MACE-MPA-0 (machine-learned potential) predicts that the (100) surface of tetragonal MgSeO$_4$ (magnesium selenate) (I$\bar{4}$) (film thickness 10.8 Å) has a surface energy per unit area of 0.4 J m-2. SCAN+rVV10 gives Cl substituting for S (site 1 of 2) in SnPt3S4Se4 (P-3m1) (1 in 16) (remark: doubtful: it includes the strain energy of another functional's geometry) a substitution energy E$_{sub}$ of 0.8 eV. HSE06 gives monoclinic Zn$_2$CdIn$_3$P$_3$Se$_3$ (Cm) an average electron effective mass of 0.10 m_e. LDA predicts that a (001)-oriented monoclinic VNiGe surface (P2$_1$/m) (film thickness 13.4 Å) has a work function Φ of 4.5 eV. PBEsol gives a (110)-oriented tetragonal Sc$_4$AsSe$_4$ surface (I4/m) (film thickness 18.0 Å) an electronic DOS in a window of about ±0.2 eV centered on the Fermi energy of 0.305 states/eV per atom. PET-OMAD-S+D3(BJ) (machine-learned potential) gives triclinic ordered Mg$_{1.5}$Zn$_{0.5}$GaPN$_4$ (P1) a formation energy from the elements of -0.9 eV atom⁻¹. r²SCAN+D3(BJ)-ATM gives a neutral Cd vacancy (site 2 of 3) in orthorhombic ordered Mg$_{0.375}$Cd$_{0.5}$Zn$_{0.125}$O (Pmm2) (32-atom supercell) (remark: doubtful: the moment doesn't fit the electron count, so bands are partly filled on this k-mesh) a net spin magnetisation per cell of 1.75 μB and a maximum spin magnetic moment on a single atom of 0.246 μB. BEEF-vdW predicts that monoclinic YScSi$_3$Ge$_3$ (C2/m) (remark: doubtful: it includes the strain energy of another functional's geometry) has a formation energy from the elements of -0.3 eV atom⁻¹. MACE-MPA-0 (machine-learned potential) gives an Ag-on-Au substitution in monoclinic Sr$_3$Pt$_7$Au$_2$ (C2/m) (1 of 6 replaced) a substitution energy E$_{sub}$ of 0.2 eV. PBEsol gives monoclinic ScCr$_2$W$_3$ (Cm) a formation energy from the elements of 0.2 eV atom⁻¹. PBEsol gives a (11$\bar{2}$0)-oriented rhombohedral CoNiCu$_2$ surface (R$\bar{3}$m) (film thickness 3.7 Å) a mean nearest-neighbour distance of 2.345 angstrom, a vertical distance between the film's topmost and bottommost nuclei of 2.427 angstrom and a smallest interatomic separation of 2.135 angstrom. r2SCAN predicts that the (001) surface of Ta4Nb (I4/m) (9.8 Å film) has a surface energy per unit area of 2.6 J m-2. PET-MAD-S 1.6 (machine-learned potential) gives a Si-on-Al substitution (6-fold site) in rhombohedral Ba$_3$Mg$_2$Al$_7$ (R$\bar{3}$m) (1 of 28 replaced) a substitution energy E$_{sub}$ of 0.1 eV. HSE06 predicts that a neutral Zn vacancy (site 1 of 2) in hexagonal Sr$_4$Pd$_5$Zn$_3$ (P$\bar{6}$m2) (36-atom supercell) has an electronic DOS in a window of about ±0.4 eV centered on the Fermi energy of 0.313 states/eV per atom. HSE06 gives monoclinic FeNb$_2$O$_6$ (ferrous niobate) (C2/m) a formation energy from the elements of -2.6 eV atom⁻¹. r2SCAN gives a Sb-on-Sn substitution in hexagonal ordered Ge$_{0.5}$SiSn$_{0.5}$C (P6$_3$mc) (1 of 8 replaced) a substitution energy E$_{sub}$ of 1.8 eV.